Calculated properties

formula; symmetry; system; theory; result
In3GaSe3S; Cm, No. 8; under an applied pressure of 2 GPa; rVV10; lowest Γ-point phonon frequency excluding acoustic modes (imaginary reported as negative) 42.02 cm^-1
HfZrMoIr; F-43m, No. 216; -; PET-OMat-S (machine-learned potential); bulk modulus B 184 GPa